1. gas-phase fragmentation [CoHCl]⁺ (rearranged structure) → H⁺ + CoCl: ωB97M-V//ωB97X-D3(BJ) (remark: not checked against measurements; unsure, as CCSD(T) disagrees) 0 K dissociation energy 7.58 eV
2. reaction SiF$_2$ClI⁺(g) → SiF$_2$I⁺(g) + Cl(g): ωB97M-V//ωB97X-D3(BJ) (remark: not checked against measurements) 0 K dissociation energy 2.85 eV
3. gas-phase dissociation AlCl2(NEtMe)⁻ → AlCl2⁻ + NEtMe: ωB97M-V//ωB97X-D3(BJ) (remark: not checked against measurements) 0 K dissociation energy 2.18 eV
4. gas-phase elimination of the NO⁻ anion from Fe(NO)$_2$⁻ to leave Fe(NO): ωB97M-V//ωB97X-D3(BJ) (remark: not checked against measurements; spin-contaminated; a species has a lower electronic state than the one used; a ground state's spin is unsure; the ion may have a lower form) 0 K dissociation energy 3.26 eV